| Crystal | Functional | Remark | Adsorption energy of the atom from vacuum, after it has incorporated into or reconstructed the surface [eV] |
|---|---|---|---|
| isolated Mo adatom on Al(111) whose top layer contains Cu at a fraction of 1/4 | r2SCAN+rVV10 | this method missed its lab check on metal adatoms; functionals disagree on its spin; the added element's arrangement is assumed; one such structure, met by chance | -5.712 |